Within DFT (r2SCAN), GaYZn (Imm2) (-1% uniaxial strain along [001]) is found to have a density of electronic states g(E) within roughly 0.2 eV on either side of the Fermi level of 0.569 states/eV per atom.
Within vdW-DF-cx, AgZn₅ (Cmmm) (+2.4% biaxial strain in the (001) plane) is found to have a density of electronic states g(E) within roughly 0.2 eV on either side of the Fermi level of 0.277 states/eV per atom.
S₂Se₄TaTi₂ (P3m1) was studied in rev-vdW-DF2, where its density of electronic states g(E) within roughly 0.2 eV on either side of the Fermi level equals 0.422 states/eV per atom.
Within SCAN, Ba₃BiO (Pm3̄m) (+2% biaxial strain in the (111) plane, other dimensions held) is found to have a density of electronic states g(E) within roughly 0.2 eV on either side of the Fermi level of 0.545 states/eV per atom.